First-principles data

- monoclinic TiSiOF6 [Cc, monoclinic]: r2SCAN+rVV10 magnetic moment 0.0 μB per atom
- monoclinic SnPb2RbCs3Si [Cc, monoclinic]: r2SCAN+rVV10 magnetic moment 0.0 μB per atom